Computed values

a free-standing (101) slab of polar orthorhombic (Pca21) Hf0.5Zr0.5O2 with 8 cation layers (both faces modified, each with 1 × (2 Cl replacing one O) per 37 Å² cell, Hf and Zr occupying alternate planes, polar along c) was studied in r2SCAN+rVV10 (remark: not checked against measurements; includes the effect of the field from its faces' net charge; it may have no barrier to the lower form; only metastable), where its excess normal force per unit width per face along the 5.04 Å cell edge (positive in tension) equals -2.36 N/m, its surface excess stress per side of the slab, at right angles to the 5.04 Å cell axis (negative if compressive) equals 0.23 N/m and its absolute in-plane excess shear stress per surface parallel to the 5.04 Å cell edge equals 0.35 N/m.